Computed values

Task: estimate the r2SCAN+rVV10 result for a free-standing (001) film of 6 cation layers cut from polar orthorhombic (Pca21) ZrO2 (polar axis c, with 3 H2O taken up on each face and 1 × (H⁺ taken off on the positive face and H⁺ added on the negative face) per 27 Å² cell) (remark: not checked against measurements).
Answer: change from the bulk in the spacing between cation layers 1 and 2 (counted from the polarization's positive face) -0.2 %, change from the bulk in the spacing between cation layers 2 and 3 (counted from the polarization's positive face) -0.5 %, change from the bulk in the spacing between cation layers 3 and 4 (counted from the polarization's positive face) -0.2 %, change from the bulk in the spacing between cation layers 4 and 5 (counted from the polarization's positive face) 0.1 % and change from the bulk in the spacing between cation layers 5 and 6 (counted from the polarization's positive face) -0.8 %

Task: estimate the LC-ωPBE-D3(BJ)/SMD//B3LYP-D4 result for the aqueous-phase reaction SiH₂(OH)-Si(SiH₃)₂GeH₃ + H2O (Si–Si cleavage, SiGe cluster model) (direct pathway with no adduct intermediate, in pure water, 3 extra water molecules treated explicitly) (remark: this method missed its lab check).
Answer: Gibbs energy barrier at 25 °C (largest rise from the reactants or any minimum reached first) 88.9 kJ/mol and log10 of the Eyring rate per bond in s⁻¹ (25 °C, in pure water) -2.8

Q: What does LC-ωPBE-D3(BJ)/SMD//B3LYP-D4 give for the breaking of the Ti-O bond in a cluster model of TiO₂, Ti(OH)₃-OTi(OH)₃, on reaction with H₂PO₄⁻ in the aqueous phase (with 3 more explicit water molecules and 1 mol dm⁻³ etchant, entering group attaches to the metal first, not the most favourable route found) (remark: this method missed its lab check; the metal has fewer neighbors than in many solids, so may react far more easily than its film; the metal may hold too few waters; ωB97M-V's barriers on metals are below measured ones; forms with a further bridge, which can be much lower, were left out)?
A: The Gibbs energy barrier at 25 °C (largest rise from the reactants or any minimum reached first) is 59.3 kJ/mol.

Q: What does LAK on r2SCAN geometries give for a Zn atom (bonded to 5 O at 1.95 to 2.45 Å) in amorphous phase of In-Ga-Zn-O with 4:2:3 cation stoichiometry (quenched sample no. 3, free of defects) (remark: such values missed their lab check; a learned potential made the glass)?
A: The quadrupole coupling C_Q of ⁶⁷Zn is 16.7 MHz.

Q: What does transition-state theory on ωB97M-V//PBE0-D3(BJ) give for the gas-phase reaction Ge(OiPr)4 → Ge(OH)(OiPr)3 + propene (remark: not checked against measurements)?
A: The log10 of the high-pressure rate constant in s⁻¹ (200 °C) is -13.1, the log10 of the high-pressure rate constant in s⁻¹ (300 °C) is -8.3 and the log10 of the high-pressure rate constant in s⁻¹ (400 °C) is -4.9.

Task: estimate the ωB97M-V/SMD//B3LYP-D4 with no outer waters and a literature proton hydration energy result for the aqueous equilibrium [Sn(OH)4(H2O)2] + Cl⁻ + H⁺ ⇌ [SnCl(OH)3(H2O)2] + H2O (remark: not checked against measurements, and ωB97M-V/SMD's mean absolute error on binding constants is 8.1 log units).
Answer: log10 of the equilibrium constant at 25 °C 9.6 and standard Gibbs energy of reaction at 25 °C -55.0 kJ/mol

Q: What does r2SCAN-D4//ωB97X-D3(BJ) give for the gas-phase ion-pair formation e⁻ + GeCl4(PMe3) → GeCl3(PMe3)⁺ + Cl⁻ + e⁻ (remark: not checked against measurements)?
A: The thermochemical threshold energy at 0 K is 5.40 eV.

Task: estimate the rev-vdW-DF2 result for the band of the Al-N stretch of NH2 bonded to Al (mixed with the motion of the slab's own bonds; wag of NH2 bonded to Al; the lower in wavenumber of 2 such; 11 modes per cell) on AlN(0001) surface with 75% of the surface Al sites terminated by NH₂ and 25% by NH₃ (simulation cell of 1.0 nm²) (remark: the slab has an unscreened polarization field).
Answer: mean length of the stretching bonds 1.870 Å